First-principles data

When the cubic Rh₂ZnIn (331) surface [Fm3̄m, #225] is calculated with r²SCAN+rVV10, the surface energy γ is 2.2 J/m2. When the triclinic LiCaLu₃₁O₄₆ (111) surface [P1, #1] is calculated with DFT (r2SCAN), the surface energy γ is 1.1 J/m2. When the monoclinic K₂Hf₄Ta₂N₉ (001) surface [C2/m, #12] is calculated with r²SCAN+rVV10, the surface energy γ is 0.5 J/m2. We ran DFT (r2SCAN) on the orthorhombic CaMnO₃ (011) surface [Pnma, #62] and found that its surface energy γ is 1.5 J/m2. We ran r²SCAN+rVV10 on the tetragonal Cs₄CaH₄S (120) surface [I4/m, #87] and found that its surface energy γ is 0.3 J/m2. We ran DFT (r2SCAN) on the orthorhombic MnHf₂O₅ (023) surface [Cmcm, #63] and found that its surface energy γ is 1.1 J/m2. When the (10-10) surface of WTeO6 [R-3] is calculated with DFT (r2SCAN), the surface energy γ is 1.1 J/m2. When the (100) surface of Li2ZnF4 [Fd-3m] is calculated with DFT (r2SCAN), the surface energy γ is 0.7 J/m2. We ran DFT (r2SCAN) on the orthorhombic Zn₃SbTe₂ (001) surface [Cmc2₁, #36] and found that its surface energy γ is 0.3 J/m2. We ran r²SCAN+rVV10 on the orthorhombic Rh₈CdZn₇Sb₈ (112) surface [Immm, #71] and found that its surface energy γ is 1.2 J/m2. We ran DFT (r2SCAN) on the tetragonal TiWFe₂Os₂Al₂ (111) surface [I4̄2d, #122] (non-spin-polarized) and found that its surface energy γ is 3.5 J/m2. We ran DFT (r2SCAN) on the (11-22) surface of Ca6RhCu5As6 [P-62m] and found that its surface energy γ is 0.9 J/m2. When the double perovskite Sr₂MgMoO₆ (001) surface [I4/m, #87] is calculated with DFT (r2SCAN), the surface energy γ is 1.2 J/m2. When the tetragonal Hf₂ZrO₆ (103) surface [P4₂/mnm, #136] is calculated with DFT (r2SCAN), the surface energy γ is 1.6 J/m2. We ran DFT (r2SCAN) on the orthorhombic SrMgSiO₄ (100) surface [Pnma, #62] and found that its surface energy γ is 1.4 J/m2. We ran DFT (r2SCAN) on the hexagonal BaPtSb (101̄4) surface [P6₃/mmc, #194] and found that its surface energy γ is 0.6 J/m2. When the (10-12) surface of ZrZnIn [P63/mmc] is calculated with DFT (r2SCAN), the surface energy γ is 1.4 J/m2. We ran DFT (r2SCAN) on the orthorhombic MoNiB (210) surface [Pnma, #62] (non-spin-polarized) and found that its surface energy γ is 2.9 J/m2. When the (210) surface of Ti4Ni5Sb5 [I-4] (no spin) is calculated with DFT (r2SCAN), the surface energy γ is 1.5 J/m2. When the monoclinic Ag₅In₅Sn₂(SO₄)₁₂ (101̄) surface [P2/m, #10] is calculated with DFT (r2SCAN), the surface energy γ is 0.4 J/m2. We ran r²SCAN+rVV10 on the trigonal Si₅C₅H₂ (112̄0) surface [P3m1, #156] and found that its surface energy γ is 3.0 J/m2. We ran DFT (r2SCAN) on the orthorhombic BaTbCuTeS₂ (101) surface [Pnma, #62] and found that its surface energy γ is 0.5 J/m2. When the (21-30) surface of Ge2TeS [P63mc] is calculated with DFT (r2SCAN), the surface energy γ is 0.2 J/m2. When the orthorhombic LiBN (100) surface [Immm, #71] is calculated with r²SCAN+rVV10, the surface energy γ is 0.8 J/m2. When the tetragonal Mn₄SiBi₂ (110) surface [I4/mcm, #140] is calculated with DFT (r2SCAN), the surface energy γ is 0.6 J/m2. We ran r²SCAN+rVV10 on the AgNO₃ phase II (100) surface and found that its surface energy γ is 0.3 J/m2. We ran DFT (r2SCAN) on the trigonal ZnTa₂O₆ (0001) surface [P3̄, #147] and found that its surface energy γ is 0.4 J/m2. When a (100)-oriented surface of kyawthuite (BiSbO₄) is calculated with DFT (r2SCAN) (remark: may be polar), the surface energy γ is 1.7 J/m2. We ran DFT (r2SCAN) on the (01-1) surface of YBiSc2(BO3)4 [P-1] and found that its surface energy γ is 0.8 J/m2. When the rhombohedral Tl₂Mg₂₄Te₁₃Se₁₃ (101̄4) surface [R3, #146] is calculated with DFT (r2SCAN), the surface energy γ is 0.5 J/m2. We ran DFT (r2SCAN) on the (112) surface of Y2AlThN4H [I4/mcm] and found that its surface energy γ is 1.5 J/m2. When the (10-10) surface of Mg3Se2S [P63/mmc] is calculated with DFT (r2SCAN), the surface energy γ is 0.7 J/m2.